C_i near the SiO2/4H-SiC interface, polar (0001) and (000-1) faces, 0.9 Å inside the a-SiO2 layer, measured from interface 2 with the C-face (000-1) of 4H-SiC, charge +1: bonded to 2 O + 1 Si, charge -2: bonded to 2 O + 2 Si by TASK (remark: one site in one model; includes a wider rearrangement of the stack; the defect moves or rebonds away from this site; not converged with the cell's size; its depth differs with its charge; the same calculation in HSE06 missed its lab check) → Hubbard U of the defect level, U_eff, with q = -1 as the middle charge state 0.62 eV